First-principles data

Task: estimate the AM05 result for V_Al× (site 1 of 2) in AlB2N3 (Pm) (48 atoms per supercell).
Answer: total spin magnetic moment of the cell 2.964 μ_B and max. atomic spin moment ms 0.519 μ_B

Task: estimate the PBEsol result for S_As (site 1 of 2) in CaAsSe3 (P1) (1-in-6 replacement) (remark: doubtful: the moment doesn't fit the electron count, so bands are partly filled on this k-mesh).
Answer: total spin magnetic moment of the cell 0.663 μ_B and max. atomic spin moment ms 0.143 μ_B

Task: estimate the PBEsol result for V_Ba× (10-fold site) in Ba2ZnS3 (Pnma) (48 atoms per supercell) (remark: doubtful: the moment doesn't fit the electron count, so bands are partly filled on this k-mesh).
Answer: total spin magnetic moment of the cell 1.136 μ_B and max. atomic spin moment ms 0.086 μ_B

Q: What does r²SCAN give for a neutral H vacancy in H6Cu3ZnO6Cl2 (P-3m1) (36-atom cell)?
A: The total spin magnetic moment of the cell is 5 μ_B and the max. atomic spin moment ms is 0.705 μ_B.

Q: What does mTASK give for V_N× (next to 1 Ga, 1 Sc and 2 Y) in YSc2GaN4 (Pm) (32 atoms per supercell)?
A: The total spin magnetic moment of the cell is 1 μ_B and the max. atomic spin moment ms is 0.236 μ_B.

Q: What does LAK give for Mg_Al× (site 3 of 6) in MgAl10O16 (R3m) (27 atoms per supercell)?
A: The total spin magnetic moment of the cell is 1 μ_B and the max. atomic spin moment ms is 0.123 μ_B.

Q: What does OFR2 give for W substituting for Cu in CuBC4N4 (P-43m) (1 in 4)?
A: The total spin magnetic moment of the cell is 1 μ_B and the max. atomic spin moment ms is 0.264 μ_B.

Task: estimate the PBEsol result for chromium-site vanadium in scheelite-type strontium chromate(VI) (25% V doping).
Answer: total spin magnetic moment of the cell 1 μ_B and max. atomic spin moment ms 0.176 μ_B

Task: estimate the BEEF-vdW result for a neutral Cl vacancy in CaH12O6Cl2 (P321) (42-atom cell).
Answer: total spin magnetic moment of the cell 0.926 μ_B and max. atomic spin moment ms 0.024 μ_B

Task: estimate the LDA result for Se_Br in PtBr2I2 (C2/m) (1-in-10 replacement).
Answer: total spin magnetic moment of the cell 1.073 μ_B and max. atomic spin moment ms 0.455 μ_B

Task: estimate the WC result for a neutral Sr vacancy (12-fold site) in Sr3P2 (P-3m1) (30-atom cell) (remark: doubtful: the moment doesn't fit the electron count, so bands are partly filled on this k-mesh).
Answer: total spin magnetic moment of the cell 1.194 μ_B and max. atomic spin moment ms 0.036 μ_B

Task: estimate the EV93 result for Zr_i× in ordered BaZr0.5Ti0.5O3 (P4mm) (30 atoms per supercell).
Answer: total spin magnetic moment of the cell 1.996 μ_B and max. atomic spin moment ms 0.985 μ_B